Computed values

Si(001)-(2×1):Br surface, apart from the reacting sites, reaction Si2H6(g) → SiH3* + SiH3* (dissociative adsorption) at the two atoms of one dimer (bare Si and bare Si), 2.36 nm² cell
functional: transition-state theory on HSE06-D3(BJ)//r2SCAN+rVV10 with a CCSD(T) cluster correction
remark: r2SCAN+rVV10 missed its lab check on barriers
log10 of the rate constant in s⁻¹ from the adsorbed state at 800 °C: 8.1
log10 of the rate constant in s⁻¹ from the adsorbed state at 1000 °C: 8.8

SiO<sub>2</sub> (amorphous, free surface OH: 1.4 nm⁻²), etch step (*O)3SiF + HF(g) + HF(g) → (*O)2SiF2 + *OH + HF(g) (HF breaking the Si-O back bond, with a second HF as the proton's relay), at the Si that starts bonded to F at 1.58, O at 1.62, O at 1.64 and O at 1.66 Å, whose 1.66 Å bond breaks, 1.45 nm² cell
functional: transition-state theory on HSE06-D3(BJ)//r2SCAN+rVV10
remark: r2SCAN+rVV10 missed its lab check on barriers; a lower adsorbed state, with the proton already passed, may exist; one patch of a glass that a learned potential made; one site of one small amorphous model; the surface is metastable, as it has a lower form
log10 of the rate constant in s⁻¹ for reaction from the adsorbed state at 25 °C: -3.6
log10 of the rate constant in s⁻¹ for reaction from the adsorbed state at 250 °C: 3.4
log10 of the rate constant in s⁻¹ for reaction from the adsorbed state at 600 °C: 7.1

β-ZrF<sub>4</sub>(100) surface, ligand transfer F* + AlCl(CH3)2 → Cl* + AlF(CH3)2, which hands Cl to a top Zr atom (originally bonded to 6 F), 1.54 nm² cell
functional: transition-state theory on HSE06-D3(BJ)//r2SCAN+rVV10
remark: r2SCAN+rVV10 missed its lab check on barriers; a higher saddle may lie on the way; a lower path may exist; the products lie above the transition state
log10 of the rate constant (s⁻¹) from the adsorbed state at 150 °C: 8.4
log10 of the rate constant (s⁻¹) from the adsorbed state at 250 °C: 9.2
log10 of the rate constant (s⁻¹) from the adsorbed state at 350 °C: 9.7

hydrogen-passivated silicon (110) surface outside the reaction site, reaction SiH3CH3(g) → SiH2CH3* + H* (dissociative adsorption) at two bonded surface atoms (bare Ge and bare Ge), 1.25 nm² cell
functional: transition-state theory on HSE06-D3(BJ)//r2SCAN+rVV10 with a ωB97M-V cluster correction
remark: r2SCAN+rVV10 missed its lab check on barriers
log10 of the rate constant in s⁻¹ from the adsorbed state at 800 °C: 8.1
log10 of the rate constant in s⁻¹ from the adsorbed state at 1000 °C: 8.7